Calculated properties

ωB97M-V/SMD//B3LYP-D4 run on the intermediate in the aqueous cleavage of the Ti-N bond of TiF3-NH2 (a cluster model of the oxidised surface of a nitride of Ti) by HCl, 3 further explicit waters, etchant at 1 mol/L, its parts already together, a path on which the metal first binds the new group; at this point: with the bond whole and a new group other than water on the metal finished: Ti-N Wiberg bond order (bond to the leaving group) = 0.37, intrinsic atomic orbital charge on the central Ti = 1.52 e, intrinsic atomic orbital charge on the leaving N = -0.77 e
r2SCAN molecular dynamics run on initially bare α-quartz SiO2(0001), closed by siloxane bridges, then modified (added HF: 4.9 per nm²), recoil ejection of SiF2 from the surface, kick along the outward normal to the group SiF2 as a whole, which has 2 Si-O bonds to the surface and whose Si lies 1.34 Å below the highest atom, 1.44 nm² cell at 0 K, one trajectory after a recoil of 17.77 eV, the departing fragment being the kicked atoms with any ligands that hung on them, less any that have broken away (remark: may be off, as the trajectory didn't conserve energy well) finished: greatest force pulling the departing fragment back = 9.56 eV/Å, rise of the departing fragment at the greatest force = 1.14 Å
RPBE on r2SCAN geometries run on HfC (space group Fm3̄m, No. 225), vacancy-mediated migration of Co, on Hf's site, paired with a vacancy of Hf (remark: not checked against measurements; a lower path may be missing; activation energies built on it missed their lab check) finished: migration barrier (in all three dimensions) = 3.95 eV, top of the highest hop in which the guest moves (above the lowest guest-vacancy pair) = 3.02 eV
ωB97M-V//ωB97X-D3(BJ) run on gas-phase dissociation Hf(NH2)(NMe2)2⁺ → Hf(NH2)(NMe2) + NMe2⁺ (rearranged) (remark: not checked against measurements) finished: dissociation energy at 0 K = 4.03 eV
HISS run on oxygen vacancy with incorporated hydrogen near the interface between amorphous HfO₂ and the amorphous SiO₂ beneath it, 1.5 Å into the amorphous SiO2 from interface 1 (remark: one site in one model; not checked against measurements) finished: passivation reaction energy (negative if exothermic) exchanging atoms with H2 molecules (Fermi level at mid-gap of amorphous HfO2) = -0.56 eV
PBEsol on HSE06 geometries run on Ge-I, substitutional Sb next to a vacancy, at the measured lattice, charge 0, spin 1/2, about Cs symmetry, nucleus: Ge with 4 Ge at 2.45 to 2.47 Å, 4.09 Å from the atom with the most spin (remark: another electronic state than HSE06's) finished: net spin on the atom (in its Voronoi cell) = 0.003 electrons
r2SCAN+rVV10//rev-vdW-DF2 run on CH₃O adsorbed on Al/Cu-terminated η2-CuAl(001) (axes b < c < a) (remark: the same calculation in rev-vdW-DF2 missed its lab check) finished: formation energy (against CH4(g), H2O(g) and H2(g)) = -0.27 eV
RPBE//r2SCAN+rVV10 run on Al₂O₃(11̄02) (α phase, clean surface), etch step COF2(g) → COF (on 1 Al and 1 O) + F (on 1 Al) (COF2 breaking its C-F bond), 1.22 nm² cell (remark: not checked against measurements) finished: adsorption energy before reaction (negative if bound) = 0.17 eV, reaction energy (from the separated reactants to the product) = -1.66 eV
HSE06 ΔSCF on r2SCAN geometries run on rhombohedral LaAlO₃ (space group R3̄c, No. 167), Mg dopant on an Al site next to a Si dopant on an Al site, charge 0, atom: O with 1 Si at 1.75 Å, 1 Mg at 2.06 Å and 4 La at 2.53 to 2.86 Å, 1.7 Å from the defect (remark: such values missed their lab check) finished: core-level O 1s binding-energy shift (relative to the perfect crystal) = 0.18 eV
HSE06 run on wurtzite GaN (space group P63mc), Fe on Ga's site next to Si on Ga's site, charge +1, spin 5/2, about C1 symmetry, nucleus: N with 3 Ga at 1.94 to 1.96 Å and 1 Fe at 1.96 Å, 1.96 Å from the atom with the most spin finished: net p spin on the atom (in its PAW sphere) = 0.107 electrons
RPBE on rescaled r2SCAN geometries run on AuAl₂ (space group Fm3̄m, No. 225), V_Al–Br complex, Br next to 4 Au and 6 Al (remark: not checked against measurements; the lowest interstitial has a host atom off its site, which may take a high barrier to reach; in the undisturbed crystal it would dissolve less, bind to vacancies much more strongly and perhaps move faster) finished: binding energy of interstitial Br to the vacancy (positive if they attract, without zero-point energy) = 2.27 eV, binding energy of interstitial Br to the vacancy (positive if they attract, with zero-point energy from r2SCAN) = 2.27 eV
HSE06-D3(BJ)//r2SCAN+rVV10 with a ωB97M-V cluster correction run on Si(100)-(2×1), with one F on each dimer atom, etch step (*Si)2(*SiF)SiF + CF2(g) → (*Si)(*SiF)SiF-CF2-*Si (CF2 inserting into the Si-Si back bond), 1.18 nm² cell (remark: r2SCAN+rVV10 missed its lab check on barriers; a barrierless path may exist; a lower path may exist) finished: activation barrier (from the adsorbed state) = 0.66 eV, transition-state energy (relative to the separated reactants) = 0.41 eV, reverse barrier = 2.02 eV, overall barrier (largest rise from any state to a later one) = 0.66 eV
LAK ΔSCF on r2SCAN geometries run on a-InGaZnO (In:Ga:Zn = 1:2:1), Zn atom (with a share of the trapped electrons; neighbours O at 1.94, 2.09 and 2.33 Å; nearest metal Ga at 2.49 Å; 1.63 Å from the defect) at an O vacancy (charge 0; the missing O was bonded to 2 Ga and 1 Zn; nearest metals Zn at 1.6 Å, Ga at 1.7 Å, Ga at 2.3 Å, Ga at 2.8 Å and Zn at 3.7 Å) (remark: not checked against measurements; a learned potential made the glass) finished: core-level Zn 2p binding-energy shift (relative to its element's mean in the defect-free film) = -0.16 eV
HSE06 run on 4H-SiC (space group P63mc), Si on C's site next to interstitial N, in its lowest form at each charge (remark: not checked against measurements) finished: relaxation volume (charge +1, Fermi level at the valence band top) = 17.8 Å³, relaxation volume (charge +1, Fermi level at the conduction band bottom) = 18.2 Å³, slope of the formation energy with tensile biaxial strain in the (001) plane (charge +1, Fermi level at the valence band top) = -422 meV/%, slope of the formation energy with tensile strain under uniaxial stress along [100] (charge +1, Fermi level at the valence band top, minimum over orientations) = -277 meV/%, slope of the formation energy with tensile strain under uniaxial stress along [100] (charge +1, Fermi level at the valence band top, maximum over orientations) = 45 meV/%
r²SCAN run on wurtzite InN, Au dopant on an In site finished: Bader charge of the Au atom (defect charge +2) = 0.47 e, Bader charge of the Au atom (defect charge +1) = 0.70 e
HSE06 run on monoclinic HfO2 (space group P21/c), C on O's site next to Nb on Hf's site, charge 0, spin 1/2, on the O site with 4 Hf at a mean 2.20 Å, about C1 symmetry, nucleus: O with 1 Nb at 2.03 Å and 2 Hf at 2.08 to 2.13 Å, 2.73 Å from the atom with the most spin (remark: this charge is never the stable one) finished: isotropic ¹⁷O hyperfine coupling a = -6.50 MHz, axial ¹⁷O hyperfine coupling b (A∥ = a + 2b) = -2.92 MHz, quadrupole coupling eQVzz/h of ¹⁷O = -1.76 MHz, field-gradient asymmetry η = 0.22, net spin on the atom (in its Voronoi cell) = 0.016 electrons, net s spin on the atom (in its PAW sphere) = 0.001 electrons
PW6B95-D3(BJ)//ωB97X-D3(BJ) run on the gas-phase ligand exchange WOF4 + SiCl4 → WOClF3 + SiCl3F (remark: not checked against measurements; part of the path wasn't followed, so the barrier may be higher) finished: transition-state enthalpy at 298 K (relative to the separated reactants, singlet path) = 65.9 kJ/mol
ωB97M-V/C-PCM//B3LYP-D4 run on Si-Si bond of the silicon cluster model SiH₃-SiH₃ undergoing oxidation by H₂O₂ in aqueous solution, 2 further explicit waters, etchant at 1 mol/L, multistep oxidation (remark: this method missed its lab check; the change with temperature is unreliable) finished: log10 of the Eyring rate per bond in s⁻¹ (80 °C, 1 mol/L of etchant) = -7.2
BEEF-vdW on rev-vdW-DF2 geometries run on bare CoSi2(111), ending in a Si-Co-Si trilayer, ordered monolayer of the phosphonic acid C12H27O3P (R-PO(OH)2 → RPO3H* + ½ H2, R = dodecyl), 4.1 molecules per nm², 2 per cell (remark: not checked against measurements) finished: work function of the uncoated surface = 5.37 eV
HSE06 on r2SCAN geometries run on amorphous gallium-zinc oxide (5:1 Ga:Zn), Ga atom (bonded to 5 O at 1.85 to 2.07 Å) (the lower in coupling of 2 such), defect-free, quenched sample 6 (remark: such values missed their lab check; a learned potential made the glass) finished: quadrupole coupling C_Q of ⁷¹Ga = -20.0 MHz
HSE06 on r2SCAN geometries run on a-InGaZnO (In:Ga:Zn = 1:3:6), Zn atom (neighbours O at 2.01, 2.02, 2.04 and 2.07 Å; H at 1.69 Å; nearest metal Ga at 2.76 Å; 1.69 Å from the defect) at interstitial H (charge -1; as H on metal; nearest metals Zn at 1.7 Å, Ga at 1.7 Å, Zn at 2.5 Å, Zn at 2.9 Å and Zn at 3.1 Å) (remark: such values missed their lab check; a learned potential made the glass; usually not the lowest form at this charge) finished: quadrupole coupling C_Q of ⁶⁷Zn = 12.6 MHz, field-gradient asymmetry η = 0.47
PBEsol on r2SCAN geometries run on an extra Y atom in amorphous SiBCN with 8% H, mean over cells' lowest sites (remark: not checked against measurements; the glass is a bond-switching model; the guest binds to a flaw of the glass in some cells; a charge between them is left out, as it didn't stay on the guest) finished: transition level above valence band (+3/+1) = 0.04 eV
r2SCAN-D4//ωB97X-D3(BJ) run on the gas-phase abstraction Ru(cod)(CO)3 + Cl → Ru(cyclo[CH2CH2CHCHCH2CHCHCH])(CO)3 + HCl, cod: 1,5-cyclooctadiene (remark: the same calculation in ωB97M-V missed its lab check on transition metals' reaction enthalpies) finished: reaction enthalpy at 298 K = -91.5 kJ/mol
LAK on r2SCAN geometries run on amorphous gallium-zinc oxide (1:1 Ga:Zn), O atom (of a hydroxyl; neighbours Ga at 1.86 Å (which has 5 O), Zn at 1.94 Å (4 O); H at 0.983 Å; 0.98 Å from the defect) at interstitial H (charge -1; as a hydroxyl; nearest metals Zn at 2.4 Å, Ga at 2.5 Å, Ga at 2.6 Å, Zn at 2.7 Å and Ga at 3.0 Å) (remark: such values missed their lab check; a learned potential made the glass; metals trap two of the electrons; includes a lasting rearrangement of the glass; the sign means little, as η is near 1) finished: quadrupole coupling C_Q of ¹⁷O = 5.64 MHz, field-gradient asymmetry η = 0.97
rev-vdW-DF2 run on bilayer of GaSe-type GaInSe2 (Se-In-Ga-Se from the bottom) on ZrSe2 sliding from AbC AccA to AbC BaaB stacking, sites lettered from the bottom, anions in capitals, strained to a common lattice (remark: not checked against measurements; sensitive to the choice of valence shells) finished: interlayer binding energy (in AbC AccA stacking) = 18.01 meV/Å², sliding barrier (out of AbC AccA stacking) = 23.37 meV per unit cell, sliding barrier per area (out of AbC AccA stacking) = 1.836 meV/Å², sliding barrier (out of AbC BaaB stacking) = 6.16 meV per unit cell, peak interlayer shear stress (out of AbC AccA stacking) = 349 MPa
rev-vdW-DF2 run on bare hexagonal La2O3(0001), ordered monolayer of the carboxylic acid C11H5F17O2 (R-COOH → RCOO* + H*, R = 1H,1H,2H,2H-perfluorodecyl, H* on a surface anion), 2.49 molecules per nm², 1 per cell (remark: this kind of calculation missed its lab check; includes a rearrangement of the surface) finished: monolayer thickness (from the uncoated surface's top atom to the molecules', not counting H) = 10.9 Å
optB86b-vdW run on SnSSe (S-Sn-Se from the bottom) on ZrS₂ bilayer sliding from AbC AbC to AbC BcA stacking, sites lettered from the bottom, anions in capitals, strained to a common lattice (remark: not checked against measurements; sensitive to the choice of valence shells) finished: interlayer binding energy (in AbC AbC stacking) = 21.04 meV/Å², sliding barrier (out of AbC AbC stacking) = 26.07 meV per unit cell, sliding barrier per area (out of AbC AbC stacking) = 2.199 meV/Å², sliding barrier (out of AbC BcA stacking) = 6.34 meV per unit cell, peak interlayer shear stress (out of AbC AbC stacking) = 431 MPa
r²SCAN run on Si dangling bond (backed by two Si and one Ge) with added H near the interface of nitrided SiO2 on Si0.75Ge0.25(110) strained to Si, 0.7 Å into the Si0.75Ge0.25 from interface 1 (remark: one site in one model; shallow levels aren't counted; a lower structure may be missing) finished: stable charge across the gap of Si0.75Ge0.25 = 0.00 e
TASK on r2SCAN geometries run on InAlP₂ (P-4m2) doped with carbon to 6.8×10²⁰ cm⁻³ (6.25% of the indium sites), ordered alloy, periodic array of neutral dopants, at the undoped r2SCAN lattice, site symmetry m, no spin-orbit coupling (remark: not checked against measurements; another form is close in energy, and other methods may prefer it; one dopant per cell can't show mixed charge states) finished: number of free carriers per dopant in the host's bands = 0.00
r²SCAN run on clean Mo(100) surface after addition of 10.1 N/nm², recoil ejection of N from the surface, kick along the outward normal to the N atom, which has 5 N-Mo bonds to the surface and is outermost, 0.79 nm² cell at 0 K (remark: this method missed its lab check on differences between elements' cohesive energies) finished: frozen-atom removal energy (to take neutral N far away with every atom frozen) = 7.36 eV
r2SCAN on HSE06 geometries run on beta-Ga2O3 (space group C2/m), Sr on Ga's site, charge +1, spin 1, on the Ga site with 6 O at a mean 2.00 Å, about Cs symmetry, nucleus: Sr with 7 O at 2.25 to 2.87 Å, part of the defect, 2.39 Å from the atom with the most spin (remark: a lower, rearranged state exists) finished: quadrupole coupling eQVzz/h of ⁸⁷Sr = -81.0 MHz, net spin on the atom (in its Voronoi cell) = 0.019 electrons
r2SCAN on HSE06 geometries run on InGaZnO₄ (space group P2/m, No. 10), Re dopant on a Ga site, Ga and Zn ordered in rows, charge +1, spin 3/2, about C1 symmetry, nucleus: Re with 5 O at 1.92 to 2.09 Å, part of the defect and with the most spin (remark: transition-metal guests' couplings missed their lab check; the orbital term is left out, and may be large) finished: axial ¹⁸⁷Re hyperfine coupling b (A∥ = a + 2b) = -22.7 MHz